Simulation summary

With DFT-PBEsol, we obtain for Ba3TiSn2O9 (P-3m1) a second-order elastic constant C33 of 297.8 GPa, a second-order elastic constant C44 of 99.87 GPa, an isotropic Poisson ratio (VRH) of 0.240, a longitudinal wave velocity of the polycrystalline aggregate of 6.543 km/s, an isotropic aggregate V_S of 3.826 km/s and a θ_D from elastic constants of 530.6 K.
With DFT-PBEsol, we obtain for TaNb2Mo3 (P4/mmm) a second-order elastic constant C33 of 418.2 GPa, a second-order elastic constant C44 of 73.08 GPa, a direction-averaged ω_p of 8.052 eV, a bare in-plane plasma frequency ω_p,ab of 8.261 eV, a c-axis unscreened plasma energy of 7.617 eV and a directionally averaged resistivity–mean free path product of 6.590 10⁻¹⁶ Ω m².
With DFT-HSE06, we obtain for Ta4CN (P-3m1) a second-order elastic constant C33 of 507.4 GPa, a second-order elastic constant C44 of 143.1 GPa, an isotropic Poisson ratio (VRH) of 0.284, a longitudinal wave velocity of the polycrystalline aggregate of 5.596 km/s, an isotropic aggregate V_S of 3.073 km/s and a θ_D from elastic constants of 428.4 K.
With DFT-HSE06, we obtain for Hf3MoRu2 (P4/mmm) a second-order elastic constant C33 of 358.0 GPa, a second-order elastic constant C44 of 85.28 GPa, an isotropic Poisson ratio (VRH) of 0.302, a longitudinal wave velocity of the polycrystalline aggregate of 4.864 km/s, an isotropic aggregate V_S of 2.590 km/s and a θ_D from elastic constants of 333.5 K.
With DFT-PBEsol, we obtain for Mg3AgAl3Ge2 (P-62m) a second-order elastic constant C33 of 137.3 GPa, a second-order elastic constant C44 of 30.26 GPa, an isotropic Poisson ratio (VRH) of 0.279, a longitudinal wave velocity of the polycrystalline aggregate of 5.416 km/s, an isotropic aggregate V_S of 2.999 km/s and a θ_D from elastic constants of 378.8 K.
Calculations on HgP2 (P63/mmc) with rVV10 yield a second-order elastic constant C33 of 31.13 GPa, a second-order elastic constant C44 of 3.96 GPa and an isotropic Poisson ratio (VRH) of 0.288.
Calculations on ReAlB4 (P6/mmm) with DFT-PBEsol yield a second-order elastic constant C33 of 480.6 GPa, a second-order elastic constant C44 of 40.30 GPa and an isotropic Poisson ratio (VRH) of 0.315.
Calculations on Cu2AgZn (P4/mmm) with DFT-PBEsol yield a second-order elastic constant C33 of 142.3 GPa, a second-order elastic constant C44 of 86.99 GPa and an isotropic Poisson ratio (VRH) of 0.396.
With DFT-PBEsol, we obtain for Lu3Zr2N4 (P-3m1) a second-order elastic constant C33 of 293.9 GPa, a second-order elastic constant C44 of 20.95 GPa and an isotropic Poisson ratio (VRH) of 0.331.
Calculations on Nb4TaMo3 (P4/mmm) with DFT-PBEsol yield a second-order elastic constant C33 of 367.4 GPa, a second-order elastic constant C44 of 62.13 GPa, an isotropic Poisson ratio (VRH) of 0.344, a longitudinal wave velocity of the polycrystalline aggregate of 5.563 km/s, an isotropic aggregate V_S of 2.713 km/s and a θ_D from elastic constants of 355.8 K.
Calculations on Ba2NiPt2 (P-3m1) with HISS yield a second-order elastic constant C33 of 30.13 GPa, a second-order elastic constant C44 of 1.98 GPa, a largest normal-mode wavenumber at the simulation cell's Brillouin-zone center of 218.1 cm-1, a mixing enthalpy with respect to P-3m1 Ba2Ni3 and P-3m1 Ba2Pt3 of -34.71 meV per atom and an isotropic Poisson ratio (VRH) of 0.301.
With DFT-HSE06, we obtain for Mg3Y2Lu (P4/mmm) a second-order elastic constant C33 of 61.86 GPa, a second-order elastic constant C44 of 48.08 GPa and an isotropic Poisson ratio (VRH) of 0.239.